Calculated properties

Calculations on interstitial Mg in β-Si3N4 in P63/m (charge +2, no free-carrier scattering, 1e20 defects/cm³) with PBEsol (partly with r2SCAN force constants) + T-matrix and Boltzmann transport (remark: the same calculation in r2SCAN missed its lab check on dopants that give free carriers; the defect's scattering is probably a little low; this method makes the pure crystal's conductivity far too high; rough, as an atom is too loosely held to be harmonic) yield an average phonon-defect relaxation rate 1/τ at 2 THz, force-constant change only of 0.80 ns⁻¹, an average phonon-defect relaxation rate 1/τ at 3 THz, force-constant change only of 6.7 ns⁻¹, an average phonon-defect relaxation rate 1/τ at 4 THz, force-constant change only of 6.2 ns⁻¹, an average phonon-defect relaxation rate 1/τ at 6 THz, force-constant change only of 20 ns⁻¹, an average phonon-defect relaxation rate 1/τ at 8 THz, force-constant change only of 39 ns⁻¹ and an average phonon-defect relaxation rate 1/τ at 12 THz, force-constant change only of 58 ns⁻¹.
With rev-vdW-DF2, we obtain for one iridium atom on free-standing monolayer 1H-TaS2 with oxygen in place of one sulfur of the upper face (adatom binding site reached from the lower side) a QB(Ir) of -0.23 e, an atomic moment of iridium by Hirshfeld analysis of 0.00 Bohr magnetons, a total magnetic moment of 0 Bohr magnetons, a closest Ir–S distance of 2.25 Å and a closest Ir–Ta distance of 2.66 Å.
With LAK on r2SCAN geometries, we obtain for a Zn atom (neighbours O at 1.92, 1.95, 2.00 and 2.12 Å; nearest metal Zn at 2.77 Å; 5.04 Å from the defect) at an O vacancy (charge +1; the missing O was bonded to 1 Ga and 3 Zn; nearest metals Ga at 2.0 Å, Zn at 2.1 Å, Zn at 2.3 Å, Zn at 2.4 Å and Zn at 3.5 Å) in a-GaZnO (Ga:Zn = 1:2) (remark: not checked against measurements; a learned potential made the glass; the isotropic part lacks core polarization; this form is never the stable one in HSE06) an isotropic value of the ⁶⁷Zn hyperfine A tensor of 15.4 MHz, a principal ⁶⁷Zn hyperfine coupling constant of smallest magnitude of 14.5 MHz, a principal ⁶⁷Zn hyperfine coupling constant of intermediate magnitude of 14.9 MHz and a principal ⁶⁷Zn HFCC (largest in magnitude) of 16.9 MHz.
With HSE06 hybrid DFT, we obtain for Ge on the Te site (GeTe) in ZnTe a zero-phonon transition energy for electron capture by the q = -1 defect of 1.11 eV, a Franck–Condon relaxation energy on electron trapping by the -1 charge state of 0.35 eV, an average phonon energy for electron capture in charge state -1 of 23 meV, a lower limit of the Huang-Rhys parameter for electron capture at q = -1 of 15.3, a classical ΔEb for nonradiative electron capture at charge -1 of 0.42 eV and an emission peak energy for radiative electron capture in charge state -1 of 0.76 eV.
With DD-r2SCAN, we obtain for a vacancy–Ga defect pair (VN–GaAl) in AlN (most stable geometry for each charge state) (remark: not checked against measurements) a lowest principal value of the force dipole tensor at defect charge q = -1, Fermi level at the top of the valence band (positive when it dilates the crystal) of -1.8 eV, an elastic dipole P_mid (intermediate eigenvalue, positive for outward expansion of the crystal), charge -1, EF = VBM of 0.2 eV and a largest principal elastic dipole component, q = -1, Fermi level referenced to and set at the VBM (positive sign for lattice dilation) of 10.8 eV.
With PBE0-D3(BJ)//ωB97X-D3(BJ), we obtain for the removal of one bromine atom from an isolated SnClBr molecule to leave SnCl (remark: not checked against measurements) a bond dissociation energy D_0 of 3.40 eV.
Calculations on hydrogen transfer from adsorbed Ta(NH3)I to the N-terminated ε-TaN(10-11) surface to form adsorbed Ta(NH2)I with rev-vdW-DF2 (remark: this method missed its lab check; the barrier may be too low, as DFT didn't follow the whole path) yield a transition-state energy relative to the adsorbed reactant of 0.58 eV.
Calculations on the removal of one iodine atom from an isolated SnCl2I molecule to leave SnCl2 with CCSD(T)//ωB97X-D3(BJ) (remark: not checked against measurements) yield a bond dissociation energy D_0 of 0.68 eV.
Calculations on pseudomorphic Ag on Ta(110) with r2SCAN+rVV10 (remark: this method missed its lab check on wetting) yield a wetting energy per atom for monolayer 1 (relative to unstrained bulk metal, negative if wetting is favorable) of -0.39 eV, a differential formation energy per atom of monolayer 2 (reference: unstrained bulk metal) of -0.12 eV, a differential formation energy per atom of monolayer 3 (reference: unstrained bulk metal) of 0.07 eV, a first-monolayer wetting energy per unit area relative to the bulk metal (negative = wetting) of -0.82 J/m², an average energy per atom to desorb the whole first monolayer as free atoms of 3.56 eV and a subsurface burial energy of the first monolayer, per atom (negative if burial is favored) of 1.38 eV.
With HSE06 hybrid DFT, we obtain for polar orthorhombic Hf0.5Zr0.5O2 with Sn substituting for 6.25% of the cations (0 GPa, Hf15Zr15Sn2O64 quasirandom supercell, single configuration, single domain, 1-axis on the long axis, 3-axis on the polarization vector as defined from cubic fluorite) (remark: not checked against measurements) a stress-form piezoelectric constant (e33) of -1.83 C m⁻², a stress-form piezoelectric constant (e31) of -2.86 C m⁻², a stress-form piezoelectric constant (e32) of -1.90 C m⁻², a stress-form piezoelectric constant (e15) of -0.47 C m⁻² and a stress-form piezoelectric constant (e24) of 0.48 C m⁻².
Calculations on a C atom (in C3H9Si; bonded to 3 H and Si; one of 3 alike) of reacted SiMe3Cl (split into C3H9Si (on O) and Cl (on Hf)) on clean m-HfO2(001) (adsorbate coverage of 0.95 per nm²) with r2SCAN ΔSCF on r2SCAN+rVV10 geometries (remark: not checked against measurements; the surface is metastable, as it has a lower form; other products may be lower) yield a C 1s XPS chemical shift vs. C bonded to 3 H and one Si in gas-phase TMCS of -0.82 eV, an initial-state part of the C 1s shift (relative to C bonded to 3 H and Si in gaseous SiMe3Cl) of 0.24 eV and a final-state (screening) part of the C 1s shift (relative to C bonded to 3 H and Si in gaseous SiMe3Cl) of -1.06 eV.
With PBE0-D3(BJ), we obtain for the gas-phase reaction Bi(OiPr)3 → BiH(OiPr)2 + Me2CO (remark: not checked against measurements) a ΔrH(298 K) of 94.7 kJ/mol and a ΔS of reaction at T = 298 K and p = 1 bar of 202 J/(mol K).